Computed values

With PBEsol on r2SCAN+rVV10 geometries, we obtain for a free-standing (001) film of 3 cation layers cut from polar orthorhombic (Pca21) Hf0.5Zr0.5O2 (polar axis c, Hf and Zr in alternate planes, with 1 × (F⁻ added on the positive face and O replaced by F on the negative face) per 26 Å² cell) (remark: not checked against measurements; the bare film is only metastable) a total-energy change from the pristine slab per charge pair introduced at the surfaces, with HF as reactant and H2O as product (negative = exothermic) of -3.825 eV.